- diamond cubic Si, substitutional Mn (Mn_Si), charge -2, spin 5/2, about Td symmetry, nucleus: Mn with 4 Si at 2.43 to 2.44 Å, part of the defect and with the most spin: HSE06 hybrid DFT net spin on the atom (in its Voronoi cell) 4.573 electrons, net s spin on the atom (in its PAW sphere) 0.039 electrons, net p spin on the atom (in its PAW sphere) 0.092 electrons, net d spin on the atom (in its PAW sphere) 4.055 electrons